DFT results

## YLuO<sub>3</sub> in R-3, (0001)-oriented surface, slab thickness = 9.9 Å
HSEsol results
calculated electronic band gap: 3.65 eV

## CaPdSeO<sub>6</sub> in P312
PBEsol+DMFT results
largest persistent d-electron local moment in the paramagnet: 0.011 μ_B
maximum equal-time d-shell moment: 1.103 μ_B